Calculated properties

PBE0@PBE predicts that hafnium germanate (HfGeO4) [Pnc2, orthorhombic] has a calculated smallest direct gap of 5.489 eV.